Calculated properties

According to r2SCAN meta-GGA, N at the Σ27 (115)[1-10] symmetric tilt grain boundary in fcc Cu (interstitial, 1.0 solute atoms per nm²) (remark: may depend on the cell's size) has a shortest N-Cu distance of 1.91 Å, a Bader charge of the N solute of -1.22 e and an expansion normal to the boundary, relative to the clean one of 0.05 Å.